Computed values

crystal, system, theory, remark, segregation energy from a substitutional site in bulk CuAl2 (negative if bound) (most stable site) [eV]
interfacial W replacing Cu in the CSL-matched θ-CuAl2/TiN (001)/(001) interface with Al-terminated θ-CuAl2, "areal solute density 1/0.72 nm⁻², commensurate 1:4 surface cells, θ = 0°, ε(TiN) = 0.3%, 0.3%", PBEsol, "not checked against measurements; an idealized interface, with no sites tried inside the TiN", -0.72